The Ba vacancy in Ba₃Sc₄O₉ [R-3m] (Wyck. 6c, x/a = 0, y/b = 0, z/c = 0.42) was studied in r2SCAN with HSE06 band edges, where its zero phonon line (electron capture at charge -1) equals 4.26 eV, its relaxation energy (electron capture at charge -1) equals 0.78 eV, its mean phonon energy (electron capture at charge -1) equals 52 meV, its lower bound on the Huang Rhys factor (electron capture at charge -1) equals 14.8, its classical barrier to nonradiative capture (electron capture at charge -1) equals 3.92 eV and its emission peak if radiative (electron capture at charge -1) equals 3.49 eV.
Within r2SCAN+rVV10 with HSE06 band edges, the Se vacancy in Zn₃In₂Se₆ [R3] (Wyckoff site 3a, (x, y, z) = (0, 0, 0.3), atomic chemical potentials minimizing the defect formation energy) (remark: further charges may be stable) is found to have a formation energy with Fermi level at valence band top (charge +2) of 0.32 eV and a formation energy with Fermi level at valence band top (charge 0) of 2.36 eV.
Within r2SCAN+rVV10 with HSE06 band edges, the Sb vacancy in tetradymite-type Sb₂Te₂Se [R-3m] is found to have a transition level above valence band (0/-1) of 0.00 eV, a transition level below conduction band (0/-1) of 0.34 eV, a transition level above valence band (-1/-2) of 0.00 eV, a transition level below conduction band (-1/-2) of 0.34 eV, a transition level above valence band (-2/-3) of 0.01 eV and a transition level below conduction band (-2/-3) of 0.34 eV.
The (101) surface of Zn₂SnSe₄ [I-42m] (Se-terminated, with Zn beneath, from the bulk band edges) was studied in r2SCAN+rVV10, where its ionization potential equals 6.1 eV.